Calculated properties

formula; space group; system; method; remark; result
monoclinic HfO2; P21/c; Ti on Hf's site next to Zr on Hf's site, charge -2, spin 1, about C1 symmetry, nucleus: Hf with 7 O at 2.05 to 2.25 Å, 4.02 Å from the atom with the most spin; DD-PBE0 on HSE06 geometries; -; spin density integrated over the atom's Voronoi cell 0.004 electrons
the gas-phase abstraction Ni(Me-amd)2 + OH → Ni(CH3NC(CH2)NCH3)(Me-amd) + H2O; -; Me-amd: N,N'-dimethylacetamidinate; r²SCAN-D4//ωB97X-D3(BJ); "the same calculation in ωB97M-V missed its lab check on activation energies; the saddle lies below the separated products"; enthalpy of activation at 298 K (doublet pathway, from separated reactants) -119.2 kJ/mol
Si₃H₈* → SiH₃SiH₂SiH₂* + H* on Si-terminated IrSi(011) (b < a < c) with 5.1 F nm⁻² preadsorbed; -; in-plane cell area 1.57 nm²; RPBE//rev-vdW-DF2; "an adsorbed state may be short-lived; it may split as it lands; the reactant is unbound in this method, so this means little"; forward activation barrier from the adsorbed reactant 0.15 eV
NH₂NH on the hfac-covered Ir(211) surface (1.6 hfac nm⁻²); -; 1.82 nm² cell, hfac: hexafluoroacetylacetonate; RPBE//rev-vdW-DF2; "the same calculation in rev-vdW-DF2 missed its lab check on clean surfaces; the clean surface's cell may differ in width"; ΔΔE_ads vs. clean surface (positive = weaker binding) -0.41 eV